Computed values

r2SCAN+rVV10 predicts that P42/nmc tetragonal Hf0.5Zr0.5O2 containing 6.25% tin on the metal sites (clamped to the polar phase's (001) plane at 0% biaxial strain, in its own lowest orientation, one quasi-random Hf15Zr15Sn2O64 cell) (remark: not checked against measurements) has a mean optical permittivity of 4.87. LAK on r2SCAN geometries predicts that a Zn atom (bonded to 4 O at 1.90 to 2.04 Å) in non-crystalline In–Ga–Zn oxide with [In]:[Ga]:[Zn] = 4:2:3 (defect-free, quenched sample 5) (remark: such values missed their lab check; a learned potential made the glass) has a quadrupole coupling C_Q of ⁶⁷Zn of 23.4 MHz. ωB97M-V//PBE0-D3(BJ) predicts that gaseous Cr(C6H6)2 has a ground-state spin multiplicity of 1. DD-PBE0 on HSE06 geometries predicts that Pt_i in low quartz (SiO2) (charge -1, spin 1/2, about C1 symmetry, nucleus: Pt with 1 Si at 2.20 Å and 2 O at 2.34 to 2.35 Å, part of the defect and with the most spin) (remark: transition-metal guests' couplings missed their lab check; this charge is never the stable one; the orbital term is left out, and may be large) has an axial ¹⁹⁵Pt hyperfine coupling b (A∥ = a + 2b) of 129 MHz. r2SCAN+rVV10 predicts that the 180-degree domain wall lying in (100) in ferroelectric Pca21 HfO2 (with the tetragonal pattern kept and the polar layers shifted by half a cell, at -3% biaxial strain across the polar axis) has a mean bond length of Hf (inside a domain) of 2.117 Å, a mean bond length of Hf (at the wall) of 2.153 Å and a mean bond length of Hf (at the moving wall's transition state) of 2.121 Å. RPBE gives the Σ5 (210)[001] symmetric tilt CSL boundary in L1₂ Al3Sc with Sc substituted by W (one solute atom per 1.12 nm²) (remark: not checked against measurements) a segregation energy from a substitutional site in bulk Al3Sc (negative if bound) (most stable site) of -0.40 eV. HSE06 ΔSCF on r2SCAN geometries gives a vacancy of Ga next to interstitial H in CuAu-I ordered InGaAs2 in P-4m2 (In and Ga in alternate (001) planes (the real alloy is mostly random), charge -2, atom: As with 1 H at 1.51 Å, 1 Ga at 2.46 Å and 2 In at 2.62 Å, 1.5 Å from the defect) (remark: such values missed their lab check; one k-point can split like atoms by about 0.3 eV) a core-level As 3d binding-energy shift (relative to the perfect crystal) of -0.06 eV. r2SCAN ΔSCF on r2SCAN+rVV10 geometries gives a C atom (bonded to N and 3 C) of intact adsorbed tBuNH2 on amorphous Al2O3 bearing 7.2 OH groups per square nanometer (coverage 0.90 per nm²) (remark: not checked against measurements; one small patch, and a learned potential made the glass; the surface is metastable, as it has a lower form) a core-level C 1s binding-energy shift (relative to C bonded to N and 3 C in gaseous tBuNH2) of 0.55 eV, an initial-state part of the C 1s shift (relative to C bonded to N and 3 C in gaseous tBuNH2) of 1.44 eV and a final-state (screening) part of the C 1s shift (relative to C bonded to N and 3 C in gaseous tBuNH2) of -0.89 eV. r2SCAN with HSE06 band edges predicts that P_O in trigonal YOF (remark: this method missed its lab check on levels) has a zero phonon line (electron capture at charge 0) of 3.36 eV, a relaxation energy (electron capture at charge 0) of 0.98 eV, a mean phonon energy (electron capture at charge 0) of 52 meV, a lower bound on the Huang Rhys factor (electron capture at charge 0) of 19.0, a classical barrier to nonradiative capture (electron capture at charge 0) of 1.44 eV and an emission width at 300 K (electron capture at charge 0) of 0.61 eV. rev-vdW-DF2 predicts that C adlayer on the Si-terminated NiSi2(111) surface (1.15 nm² cell) (remark: the surface itself rearranges; may be far too high, as forms that rebuild the surface were set aside) has a work function (7.8 per nm²) of 4.62 eV and a mean Bader charge per adsorbate (7.8 per nm²) of -2.27 e. a collision-limit estimate on ωB97M(2)//PBE0-D3(BJ) gives the gas-phase reaction AlH3(PMe3) → AlH3 + PMe3 (remark: not checked against measurements) a log10 of an upper bound on the high-pressure rate constant in s⁻¹ (200 °C) of 5.4, a log10 of an upper bound on the high-pressure rate constant in s⁻¹ (300 °C) of 7.4 and a log10 of an upper bound on the high-pressure rate constant in s⁻¹ (400 °C) of 8.8. scalar-relativistic r2SCAN gives an isolated pair of neutral Ne and Mg atoms (lowest electronic state found, spin-unrestricted) a net number of unpaired spins (0.125 Å apart) of 2, a net number of unpaired spins (0.15 Å apart) of 2, a net number of unpaired spins (0.2 Å apart) of 2, a net number of unpaired spins (0.25 Å apart) of 2, a net number of unpaired spins (0.3 Å apart) of 2 and a net number of unpaired spins (0.35 Å apart) of 2. HSE06 on r2SCAN geometries predicts that an O atom (bonded to 3 In and 1 Ga at 1.88 to 2.39 Å) in non-crystalline In–Ga–Zn oxide with [In]:[Ga]:[Zn] = 2:1:1 (defect-free, quenched sample 5) (remark: such values missed their lab check; a learned potential made the glass; the sign means little, as η is near 1) has a quadrupole coupling C_Q of ¹⁷O of -1.47 MHz. RPBE//rev-vdW-DF2 predicts that CO adlayer/ε-TaN(10-11) (N-terminated) (1.12 nm² cell) (remark: not checked against measurements) has a mean adsorption energy per adsorbate (negative if bound) (14.3 per nm²) of -0.26 eV. ωB97X-D3(BJ) predicts that gaseous Mo(PMe3)2⁺ (sextet, cation of: bis(trimethylphosphine)molybdenum) has a zero-point energy of 6.276 eV. r2SCAN+rVV10 gives a C atom (in C3H7O; bonded to 3 H and C; C-C 1.54 Å) of reacted iPrOH (split into C3H7O (on Al) and H (on N)) on bare (10-10) face of AlN (coverage 1.08 per nm²) (remark: other products may be lower) a shortest bond length C-H of 1.09 Å, a longest bond length C-H of 1.11 Å and a height above the adsorbate-free surface's top heavy atom of 2.4 Å. harmonic transition-state theory on r2SCAN+rVV10//rev-vdW-DF2 predicts that the reaction MoO(NH2)Cl* → MoO(HCl)(NH)* on Mo/N-terminated β-Mo2N(001) (remark: the same calculation in rev-vdW-DF2 missed its lab check on barriers) has a log10 of the forward rate constant in s⁻¹ (200 °C) of -18.6, a log10 of the forward rate constant in s⁻¹ (300 °C) of -12.8, a log10 of the forward rate constant in s⁻¹ (400 °C) of -8.8 and a log10 of the backward rate constant in s⁻¹ (300 °C) of 2.6. r²SCAN gives B at the (11-23)[1-100] symmetric tilt grain boundary of hcp Ru (most stable interstitial site, one solute atom per 0.83 nm²) (remark: this method missed its lab check) a segregation energy from an interstitial site in bulk Ru (negative if bound) of -2.09 eV. r2SCAN+rVV10 gives a 5-layer stack of BN in Ab Ca Bc Cb Bc stacking (sites lettered from the bottom, anions in capitals) (remark: not checked against measurements) a mean electrostatic potential at layer 5's atoms minus layer 4's (from the bottom) of -26.3 mV and an electron transfer upward from layer 4 to layer 5 of 0.17 ×10¹² cm⁻². r²SCAN gives the N_O defect in a-In-Ga-O (In/Ga = 2/1) (at an O site originally bonded to Ga at 1.83 Å, In at 2.03 Å, In at 2.11 Å) (remark: a learned potential made the glass; not checked against measurements, and a related check on crystals missed; a single hole may be bound too weakly; one site in one model) a transition level below conduction band (+1/0) of 0.58 eV, a transition level below conduction band (0/-1) of 0.18 eV, a transition level above valence band (+1/0) of 0.95 eV and a transition level above valence band (0/-1) of 1.36 eV. scalar-relativistic MP2 predicts that an isolated pair of neutral Ne and Cs atoms (lowest electronic state found, relative to the separate atoms) (remark: not checked against measurements) has an interaction energy (2 Å apart) of 2.867 eV, an interaction energy (2.2 Å apart) of 1.403 eV, an interaction energy (2.4 Å apart) of 0.687 eV, an interaction energy (2.6 Å apart) of 0.346 eV, an interaction energy (2.8 Å apart) of 0.186 eV and an interaction energy (3 Å apart) of 0.110 eV. CCSD(T)//PBE0-D3(BJ) gives the gas-phase reaction SnH3(NiPr2) → SnH3 + NiPr2 (remark: not checked against measurements) a bond dissociation enthalpy at 298 K of 251.0 kJ/mol. LAK on r2SCAN geometries gives an In atom (bonded to 5 O at 2.04 to 2.23 Å) (the higher in coupling of 2 such) in amorphous InGaZnO4 with a low mass density of 4.75 g cm⁻³ (defect-free, quenched sample 8) (remark: such values missed their lab check, which had only other elements; a learned potential made the glass) a quadrupole coupling C_Q of ¹¹⁵In of 188 MHz. PW6B95-D3(BJ)//ωB97X-D3(BJ) gives gaseous NbCp(CO)3 an energy of the triplet relative to the singlet of 19.2 kJ/mol. r2SCAN+rVV10 with HSE06 band edges gives Cr_i in rhombohedral Sb2Te3 in R-3m (remark: a lower state may be missing; a further charge may be stable; this method missed its lab check) a highest stable charge of 1 e and a lowest stable charge of 0.00 e. HSE06 predicts that Hf_Zn in ZnTe (remark: spin-orbit coupling matters here, and is left out; less sure for a partly filled d or f shell) has a transition level above valence band (+2/+1) of 0.95 eV, a transition level below conduction band (+2/+1) of 1.37 eV, a transition level above valence band (+1/0) of 1.67 eV, a transition level below conduction band (+1/0) of 0.65 eV, a transition level above valence band (0/-1) of 2.15 eV and a transition level below conduction band (0/-1) of 0.17 eV. r2SCAN+rVV10 gives polar o-HfO2 with 3.12% of the cations replaced by Ni and 1.56% of the O sites left vacant as compensation (stress-free, one quasi-random Hf31NiO63 cell) a mean Born effective charge of Ni of 2.14 e, a mean Born effective charge of Hf of 5.18 e and a mean Born effective charge of O of -2.58 e. PBE0-D3(BJ) predicts that the gas-phase reaction Al(C2H5)Br2 → AlHBr2 + C2H4 (remark: the same calculation in ωB97M-V missed its lab check) has a reaction enthalpy at 298 K of 145.1 kJ/mol and a reaction entropy at 298 K and 1 bar of 142 J/(mol K). ωB97M-V//ωB97X-D3(BJ) predicts that the OH⁻ + SiF3 fragmentation channel in DEA to gaseous SiF3(OH) (remark: not checked against measurements) has a thermochemical threshold energy at 0 K of 4.26 eV. HSE06 on r2SCAN geometries predicts that 3C-SiC (F-43m) with Ge on 3.12% of the C sites (1.5×10²¹ cm⁻³) (periodic array of neutral dopants, at the undoped r2SCAN lattice, no spin-orbit coupling) (remark: not checked against measurements) has a shift of the conduction band edge on doping (aligned at the host's cores) of -0.027 eV, a spectral weight kept by the conduction band edge of 98 % and a share of the conduction band edge on Ge of 2.6 %. LDA predicts that wz-Al0.67Sc0.33N with a cation-site B concentration of 16.7% ((0001) film at +3% biaxial strain, one quasi-random Al24Sc16B8N48 cell) (remark: not checked against measurements) has a static permittivity perpendicular to c (at fixed strain) of 11.97 and a static permittivity along c (at fixed strain) of 20.31. RPBE ΔSCF on r2SCAN+rVV10 geometries gives a surface Mo atom (bonded to O and 10 Mo, and to 2 F of the adsorbate; 1.1 Å below the adsorbate-free surface's top heavy atom) beside intact adsorbed MoF6 on half-monolayer (2×1) phase of O in triply coordinated sites on Mo(110) (coverage 0.89 per nm²) (remark: its lab check passed, but had no case like this; partly dissociated, with a bond stretched by over 18%; at best metastable, as a reacted form is lower; a bond of the surface opens) a core-level Mo 3d5/2 binding energy (from the Fermi level, calibrated to one measured line) of 228.34 eV and a core-level Mo 3d5/2 binding-energy shift (relative to the substrate's own line) of 0.44 eV.